crystal; space group; case; functional; remark; result
Ge3SiC; No. 8; P replacing C (next to 3 Ge and 1 Si), substitution level 1/6; HSE06; -; average DOS within approximately ±0.4 eV of the Fermi level 0.093 states/eV per atom
YTaCo4B4; No. 123; neutral Ta vacancy, calculated in a cell of 40 atoms; r²SCAN; -; average DOS within approximately ±0.4 eV of the Fermi level 0.457 states/eV per atom
Fe2CoPd; No. 123; Pt replacing Pd (site 1 of 2), 16.7% Pt doping; optB88-vdW; -; "average DOS within approximately ±0.4 eV of the Fermi level 0.887 states/eV per atom; spin polarisation in the vicinity of the Fermi level -60.38 %; cell spin magnetic moment 45.3 μ_B; highest spin moment of any atom 2.902 μ_B"
Ni2Si3; No. 194; -; vdW-DF2; -; average DOS within approximately ±0.4 eV of the Fermi level 0.273 states/eV per atom
Ru4Zn2GaGe; No. 123; neutral Ge vacancy, calculated in a cell of 32 atoms; GGA-PBEsol; -; average DOS within approximately ±0.4 eV of the Fermi level 1.125 states/eV per atom
HfTa4VC4; No. 10; S replacing C (next to 2 Hf, 3 Ta and 1 V), substitution level 1/16; HSE06; -; average DOS within approximately ±0.4 eV of the Fermi level 0.276 states/eV per atom
V3Ag2SbS6; P-62m; neutral V vacancy, 36-atom cell; r2SCAN+D3(BJ)-ATM; -; average DOS within approximately ±0.4 eV of the Fermi level 0.487 states/eV per atom
HfTiGa4Al6; No. 121; -; optPBE-vdW; -; average DOS within approximately ±0.4 eV of the Fermi level 0.419 states/eV per atom
BaIr2RhGa4; No. 166; Ni replacing Ir, substitution level 1/8; GGA-PBEsol; -; average DOS within approximately ±0.4 eV of the Fermi level 0.427 states/eV per atom
Pt4Au; No. 12; -; WC; -; average DOS within approximately ±0.4 eV of the Fermi level 1.270 states/eV per atom
Ba2PtSi; No. 38; -; HSE06; -; average DOS within approximately ±0.4 eV of the Fermi level 0.453 states/eV per atom
YScZr6Cu4; No. 107; -; BLYP; -; average DOS within approximately ±0.4 eV of the Fermi level 0.891 states/eV per atom
ordered InP0.8As0.2; No. 12; -; r²SCAN; -; average DOS within approximately ±0.4 eV of the Fermi level 0.463 states/eV per atom
Ba3ScNb2O9; P-3m1; -; HSEsol; -; average DOS within approximately ±0.4 eV of the Fermi level 0.188 states/eV per atom
Co3Si; No. 194; Ag replacing Si, substitution level 1/6; GGA-PBEsol; doubtful: the cells may be in different spin or electronic states, so their differences needn't come from the stated change; average DOS within approximately ±0.4 eV of the Fermi level 1.307 states/eV per atom
YbRh2; Fd-3m; neutral Rh-on-Yb antisite, 24-atom cell; HSEsol; -; "average DOS within approximately ±0.4 eV of the Fermi level 0.781 states/eV per atom; spin polarisation in the vicinity of the Fermi level -9.06 %; highest spin moment of any atom 1.119 μ_B"